First-principles data

Task: estimate the r²SCAN result for monoclinic zirconium gallium carbide (Zr6Ga2C) (P2_1/c, No. 14).
Answer: shear modulus G 53 GPa and modulus of elasticity 137 GPa

Task: estimate the r²SCAN result for monoclinic barium germanide (BaGe) (P2_1/c, No. 14).
Answer: shear modulus G 14 GPa and modulus of elasticity 36 GPa